r²SCAN+rVV10 gives ZnNiP₂S₆ in Cc a net spin moment of 0.00 Bohr magnetons per atom.